[r2SCAN meta-GGA] wurtzite BeO [P63mc], Na on Be's site: Na–O nearest-neighbour bond length for charge 0 = 1.96 Å, distance of the Na atom from the lattice site, charge 0 = 0.13 Å
[PBEsol + non-self-consistent spin-orbit coupling on rescaled r2SCAN geometries] Mo [Im-3m], freestanding [110]-oriented nanowire, 0.42 nm in diameter,, 4 atoms per repeat, 300 K, current along the wire (remark: not checked against measurements): ballistic Landauer conductance at μ − E_F = -0.2 eV = 4.00 G₀, ballistic Landauer conductance at μ − E_F = -0.1 eV = 4.00 G₀, ballistic Landauer conductance at μ − E_F = +0.1 eV = 4.26 G₀, ballistic Landauer conductance at μ − E_F = +0.2 eV = 4.39 G₀